Computed values

## PbVO3Br (Pca21, #29), (010) slab
r²SCAN+rVV10 results
ionisation energy I at the semilocal level: 7.15 eV
semi-local DFT electron affinity (EA): 5.61 eV

## Be2PoTe (R3m, #160)
r²SCAN+rVV10 results
magnetic moment: 0.00 μB per atom

## LuHfH4 (P4/mmm, #123)
r²SCAN+rVV10 results
E_form: -0.69 eV per atom

## TiAsS (Immm, #71)
DFT-PBE results
cell volume per atom: 16.9 Å³/atom